When one N2 molecule in hydrogenated amorphous silicon carbide (SiC:H) with 42% H (modelled as Si40C44H60) (at one cell's lowest site, centred 2.9 Å from the nearest atom of the undisturbed glass, closest contact N to H 2.61 Å) is calculated with r²SCAN on r²SCAN+rVV10 geometries (remark: not checked against measurements; the glass is a bond-switching model), the solution energy (relative to the free gas, negative if bound) is -0.08 eV.

When an additional rhodium atom in the amorphous HfSiO4 matrix (q = -1, midgap Fermi level, mean over the most stable site in each supercell) is calculated with PBEsol on r²SCAN geometries (remark: not checked against measurements; a learned potential made the glass), the insertion energy relative to bulk Rh is 3.26 eV and the solution energy relative to a free Rh atom is -3.42 eV.

When the V_Pt–N complex in Pt-Al compound PtAl2 (space group Fm-3m) (N coordinated by 4 Al, vacancy formation energy included, N referenced to N2 gas and removed Pt to elemental Pt) is calculated with RPBE on rescaled r²SCAN geometries (remark: not checked against measurements), the solution energy E_sol excluding zero-point energy is 2.68 eV and the ZPE-corrected solution energy (ZPE from r2SCAN) is 2.69 eV.

When an added Pb atom in organosilicate glass (SiCOH), methyl-to-silicon ratio 2:3 (q = +2, midgap Fermi level, mean over the most stable site in each supercell) is calculated with PBEsol on r²SCAN geometries (remark: not checked against measurements; the glass is a bond-switching model), the insertion energy relative to bulk Pb is 3.19 eV and the solution energy relative to a free Pb atom is -0.15 eV.

When an added Mg atom in organosilicate glass (SiCOH), methyl-to-silicon ratio 2:3 (q = +1, midgap Fermi level, mean over the most stable site in each supercell) is calculated with PBEsol on r²SCAN geometries (remark: not checked against measurements; the glass is a bond-switching model), the insertion energy relative to bulk Mg is 1.02 eV and the solution energy relative to a free Mg atom is -0.70 eV.

When one CH4 molecule in hydrogenated amorphous silicon carbonitride (a-SiCN:H, 39 at.% H, Si36N22C28H54 cell) (guest in the most stable position of one cell, its centre 2.81 Å from the nearest atom of the empty glass, nearest guest–host pair H–H at 2.33 Å) is calculated with r²SCAN on r²SCAN+rVV10 geometries (remark: not checked against measurements; the glass is a bond-switching model), the solution energy (relative to the free gas, negative if bound) is -0.09 eV.

When the V_Al–B complex in Co-Al compound CoAl (space group Pm-3m) (B adjacent to 8 Co and 6 Al, including the cost of creating the vacancy, alpha-rhombohedral boron as B source, elemental reservoir for the removed Al) is calculated with r²SCAN+rVV10 on rescaled r²SCAN geometries (remark: not checked against measurements; run without spin, though r2SCAN would give the crystal moments), the solution energy E_sol excluding zero-point energy is 2.22 eV.

We ran optB86b-vdW on r²SCAN geometries on Hf substituting for Al in Al-Sc compound Al3Sc (space group Pm-3m) (chemical potentials bounded by the elemental phases or spontaneous vacancy formation, competing compounds not considered) (remark: not checked against measurements) and found that its E_sol(Hf), Al-rich, μ_Hf = E_bulk(Hf) is 1.17 eV and its E_sol(Hf), Sc-rich, μ_Hf = E_bulk(Hf) is 0.53 eV.

When one NH3 molecule in compacted SiO2 glass (lowest-energy solute site in one amorphous cell, centred 2.12 Å from the nearest atom of the solute-free host, minimum solute–host separation r(N–Si) = 1.92 Å) is calculated with PBE0-D3(BJ) on r²SCAN+rVV10 geometries (remark: not checked against measurements; the glass is a bond-switching model), the solution energy (relative to the free gas, negative if bound) is -0.61 eV.

When an extra Na atom in amorphous Y2O3 (charge +1, Fermi level at mid-gap, mean over cells' lowest sites) is calculated with r²SCAN+rVV10 on r²SCAN geometries (remark: not checked against measurements; a learned potential made the glass; the glass settled further in some cells), the insertion energy relative to bulk Na is -1.41 eV and the solution energy relative to a free Na atom is -2.54 eV.

When an extra Y atom in amorphous Si3N4 (charge +3, Fermi level at mid-gap, mean over cells' lowest sites) is calculated with DFT-r2SCAN (remark: not checked against measurements; a learned potential made the glass; the guest binds to a flaw of the glass in some cells; the glass settled further in some cells), the insertion energy relative to bulk Y is 0.01 eV and the solution energy relative to a free Y atom is -4.10 eV.

We ran DFT-r2SCAN on one Ru atom inserted into a silicon-rich a-SiN:H network containing 13% hydrogen (q = +1, midgap Fermi level, mean over the most stable site in each supercell) (remark: not checked against measurements; the glass is a bond-switching model) and found that its insertion energy relative to bulk Ru is 1.54 eV and its solution energy relative to a free Ru atom is -4.73 eV.